At the r2SCAN molecular dynamics level, the recoil ejection of HfF from the surface of hydroxylated m-HfO2(-111) (terminal OH: 2.3 nm⁻², bridging OH: 2.3 nm⁻²) with 3.1 nm⁻² F replacing OH (simulated at 0 K in a 1.31 nm² cell, one trajectory: HfF (5 Hf-O and 1 Hf-F bonds to the surface, Hf 1.85 Å below the highest atom) kicked as a whole along the outward normal with 22.6 eV, the departing fragment being the kicked atoms plus any ligands held on them, less any that have broken away) (remark: may be off, as the trajectory didn't conserve energy well) shows an E_kin,n of the outgoing fragment at 113.8 fs of 2.13 eV, an E_kin,n of the outgoing fragment at 148.3 fs of 2.55 eV, an E_kin,n of the outgoing fragment at 179.8 fs of 2.43 eV, an E_kin,n of the outgoing fragment at 214.3 fs of 1.75 eV and an E_kin,n of the outgoing fragment at 256.3 fs of 1.53 eV.